formula	case	functional	remark	⁷¹Ga quadrupole coupling constant (C_Q) [MHz]
amorphous InGaZnO4 of low density (4.75 g/cm³)	Ga atom (bonded to 4 O; 3.30 Å from the defect) at an O vacancy holding one H (charge +1; as H on metal; the missing O was bonded to 2 Ga and 1 Zn; nearest metals Zn at 2.0 Å, Ga at 2.5 Å, Ga at 3.3 Å, In at 3.6 Å and In at 3.7 Å)	LAK on r2SCAN geometries	such values missed their lab check; a learned potential made the glass; includes a lasting rearrangement of the glass	18.0